{"formula": "Er2BiThO4", "sg": "P4/mmm", "xc": "DFT-r2SCAN", "energy of formation [eV per atom]": -3.42}
{"formula": "Y5Ge2Te2", "sg": "Cmce, No. 64", "xc": "r2SCAN+rVV10", "energy of formation [eV per atom]": -1.23}
{"formula": "HfY5N6", "sg": "C2/m, No. 12", "xc": "DFT-r2SCAN", "energy of formation [eV per atom]": -1.98}
{"formula": "Ti6Ni17Si7", "sg": "Fm-3m", "xc": "DFT-r2SCAN", "energy of formation [eV per atom]": -0.69}